| Compound | Symmetry | Functional | Calculated band gap [eV] | expt. |
|---|---|---|---|---|
| In2Te3 | Imm2 | revPBE+D3 | 0.24 | In2Te3 (sphalerite, high-temperature, F-43m): band gap 1.0 eV (298 K, approximate) |